Computed values

PBEsol run on rhombohedral Al2In5P4As3 (space group R3m) finished: single-crystal elastic constant C13 = 37.34 GPa, single-crystal elastic constant C33 = 126.1 GPa, single-crystal elastic constant C44 = 28.48 GPa, polycrystalline Poisson's ratio ν (Hill average) = 0.288, estimated Vickers hardness (empirical correlation) = 4.934 GPa, longitudinal wave velocity of the polycrystalline aggregate = 4.868 km s⁻¹
r2SCAN run on rhombohedral Y2Ga2AlAs5 (yttrium gallium aluminum arsenide) (space group R3m) finished: hole eff. mass (directional harmonic avg.) = 0.287 m_0
PBEsol run on trigonal ordered W0.5Mo0.5Al5 (space group P312) finished: V/N = 15.1 Å^3/atom
PBEsol run on hexagonal Mg-Sc-Au compound Mg3Sc3Au2 (space group P-62m) finished: single-crystal elastic constant C33 = 99.79 GPa, single-crystal elastic constant C44 = 17.24 GPa, polycrystalline Poisson's ratio ν (Hill average) = 0.368, longitudinal wave velocity of the polycrystalline aggregate = 4.133 km s⁻¹, transverse wave speed cT in a polycrystalline solid = 1.887 km s⁻¹, ΘD (elastic) = 229.6 K